transition-state theory on optB88-vdW//r2SCAN+rVV10 run on W native oxide, modeled as a-WO3 with 4.1 OH/nm², reaction MoOF4 → MoOF3* + F*, 1.46 nm² slab cell, gas phase at 10 Pa (remark: r2SCAN+rVV10 missed its lab check on sticking probabilities; one patch of a glass that a learned potential made; other bonds change too; the product can fall back, so it assumes a further step that takes 1 s; with estimated vibrations) finished: log10 of the net rate per site in s⁻¹ at 150 °C, ignoring competing reactions = -4.5, log10 of the net rate per site in s⁻¹ at 250 °C, ignoring competing reactions = -6.1, log10 of the net rate per site in s⁻¹ at 350 °C, ignoring competing reactions = -7.2, log10 of the net rate per site in s⁻¹ at 450 °C, ignoring competing reactions = -8.0
HSE06 on r2SCAN geometries run on In-Ga-Zn oxide (amorphous, 2:3:1 metal atomic ratio), O atom (bonded to 1 In and 2 Ga; 3.37 Å from the defect) at an O vacancy (charge +2; the missing O was bonded to 2 Ga and 1 Zn; nearest metals Zn at 1.6 Å, Ga at 2.4 Å, Ga at 2.7 Å, Zn at 3.5 Å and Ga at 3.5 Å) (remark: such values missed their lab check; a learned potential made the glass) finished: electric quadrupole coupling constant C_Q of the O-17 nucleus = 4.48 MHz
r2SCAN+rVV10//rev-vdW-DF2 run on the reaction SiBr2Cl* → SiBrCl* + Br* on Si-terminated C49-TiSi2(021) (axes a < c < b) (remark: the same calculation in rev-vdW-DF2 missed its lab check) finished: energy barrier for the surface reaction from the adsorbed initial state = 0.45 eV
RPBE ΔSCF on r2SCAN+rVV10 geometries run on bare Mo(110) slab, surface Mo atom (bonded to 10 Mo, and to Cl and B of the adsorbate; 0.1 Å above the adsorbate-free surface's top heavy atom; one of 3 alike) beside intact adsorbed BCl3, surface coverage 0.89 nm⁻² (remark: its lab check passed, but had no case like this; at best metastable, as a reacted form is lower) finished: Mo 3d5/2 core-level binding energy (CLBE, Fermi-level reference, aligned to one measured peak) = 227.84 eV, Mo 3d5/2 core-level shift with respect to the substrate line = -0.05 eV
PBEsol on rescaled r2SCAN geometries run on WSi2 in I4/mmm, free-standing 0.68 nm thick (110) film, 3 atomic layers, with 5.6 N atoms/nm² adsorbed in an ordered layer on the top face (remark: this method missed its lab check on elements' work functions) finished: work function Φ averaged over both faces = 4.99 eV
HSE06 (partly with r2SCAN force constants) + T-matrix and Boltzmann transport run on cubic BN, S-on-N substitution (S_N), q = +1, n_def = 1 × 10²⁰ cm⁻³, no scattering by free carriers (remark: the same calculation in r2SCAN missed its lab check on dopants that give free carriers; the defect's scattering is probably a little low) finished: ⟨τph-def⁻¹⟩ at 3 THz (IFC perturbation only) = 0.013 ns⁻¹, ⟨τph-def⁻¹⟩ at 4 THz (IFC perturbation only) = 0.042 ns⁻¹, ⟨τph-def⁻¹⟩ at 6 THz (IFC perturbation only) = 0.26 ns⁻¹, ⟨τph-def⁻¹⟩ at 8 THz (IFC perturbation only) = 0.97 ns⁻¹, ⟨τph-def⁻¹⟩ at 12 THz (IFC perturbation only) = 5.9 ns⁻¹, ⟨τph-def⁻¹⟩ at 16 THz (IFC perturbation only) = 33 ns⁻¹
HSE06 (partly with r2SCAN force constants) + T-matrix and Boltzmann transport run on beta-Si3N4, B in an interstitial position (B_i), BTE-RTA, T = 300 K, q = +1, n_def = 1e20 cm⁻³, carrier-phonon scattering not included (remark: the same calculation in r2SCAN missed its lab check on dopants that give free carriers; the defect's scattering is probably a little low; this method makes the pure crystal's conductivity far too high) finished: frequency below which phonons contribute 50% of κL = 3.4 THz, mean free path below which phonons carry 50% of the heat = 410 nm
PBE0-D3(BJ)/SMD//B3LYP-D4 with 12 explicit outer waters run on the aqueous equilibrium [CuF(H2O)5]⁺ ⇌ [CuF(OH)(H2O)3] + H2O + H⁺ (remark: the same calculation in ωB97M-V/SMD missed its lab check; the method's mean absolute error on like measurements is 2.2 log units) finished: pKa value at 25 °C = 4.9
r2SCAN+rVV10 run on tricarbonyl(1,3-cyclohexadiene)ruthenium adsorbed on amorphous Si2N2O with 1.7 NH2, 3.4 OH and 3.4 NH per nm², coverage 0.85 per nm², intact (remark: not checked against measurements; one small patch, and a learned potential made the glass; the surface is metastable, as it has a lower form) finished: adsorption energy, defined as E(adsorbate/surface) − E(surface) − E(free adsorbate) = -0.81 eV
rev-vdW-DF2 run on adsorbate-free monoclinic HfO2(001) surface, ordered monolayer of the sulfonic acid C18H38O3S (R-SO3H → RSO3* + H*, R = octadecyl, H* on a surface anion), packing density 2.53 molecules/nm², 2 per supercell (remark: this kind of calculation missed its lab check; such tilts were far too large; includes a rearrangement of the surface) finished: mean chain tilt from the substrate normal = 62 degrees
r2SCAN with HSE06 band edges run on zinc-blende AlP in F-43m, W on Al's site (remark: a charge may not be stable) finished: upper limit of the stable charge-state range = 2 e, lower end of the stable charge-state range = -1 e
transition-state theory on r2SCAN+rVV10 run on Cu2O(100) with 5.6 bridging OH per nm² (a model of copper's native oxide), reaction Ru(EtCp)(NC4H4) → Ru(NC4H4)* + EtCp* (Ru(EtCp)(NC4H4) = (ethylcyclopentadienyl)(pyrrolyl)ruthenium), 1.43 nm² cell, gas at 10 Pa (remark: this method missed its lab check on sticking probabilities; with estimated vibrations) finished: log₁₀ of the Arrhenius prefactor for the surface reaction starting from the adsorbed state, in s⁻¹, at 250 °C = 12.7, log10(k/s⁻¹) from the adsorbed state at 250 °C = -19.8
scalar-relativistic CCSD(T) run on an isolated pair of neutral Li and In atoms, lowest electronic state found, relative to the separate atoms (remark: not checked against measurements) finished: energy relative to the separated atoms at R = 0.8 Å = 79.47 eV, energy relative to the separated atoms at R = 0.9 Å = 50.67 eV, energy relative to the separated atoms at R = 1 Å = 33.00 eV, energy relative to the separated atoms at R = 1.1 Å = 22.03 eV, energy relative to the separated atoms at R = 1.2 Å = 15.08 eV, energy relative to the separated atoms at R = 1.3 Å = 10.51 eV
optB88-vdW//rev-vdW-DF2 run on CH3C(CH)CHC(CH3)CH2O on the (10-11) surface of ruthenium (remark: the same calculation in rev-vdW-DF2 missed its lab check) finished: reaction energy to form it from the gases CH4, H2O and H2 = 4.39 eV
DFT-HSE06 run on defect complex of an oxygen vacancy and an added fluorine atom near the a-SiO2/a-InGaZnO4 heterointerface, a-InGaZnO4 side of interface 2, d = 2.2 Å (remark: one site in one model; not checked against measurements) finished: E_bind of F (isolated-atom reference, positive = stable against loss of the atom), same charge +1 with and without the atom = 5.50 eV
DFT-HSE06 run on polar orthorhombic (Pca21) Hf0.5Zr0.5O2 with N on 6.25% of the anion sites and compensating vacancies on 3.12% of the O sites, stress-free, one quasi-random Hf16Zr16O58N4 cell, single domain, axis 1 the long one and 3 along the polarization as counted from fluorite (remark: not checked against measurements) finished: elastic stiffness coefficient c11 (Voigt notation) = 344 GPa, elastic stiffness coefficient c22 (Voigt notation) = 429 GPa, elastic stiffness coefficient c33 (Voigt notation) = 425 GPa, elastic stiffness coefficient c23 (Voigt notation) = 139 GPa, elastic stiffness coefficient c13 (Voigt notation) = 99 GPa, elastic stiffness coefficient c12 (Voigt notation) = 134 GPa